DFT results

DFT (r2SCAN) run on c-In2O3, nitrogen interstitial defect (N_i), charge +2, C1 symmetry, local vibrational mode: the 2nd highest of 3, an asymmetric O-N-O stretch (remark: its lab check passed, but had no case like this) finished: harmonic vibrational wavenumber = 977 cm^-1, harmonic vibrational frequency with the defect's ¹⁴N replaced by ¹⁵N = 957 cm^-1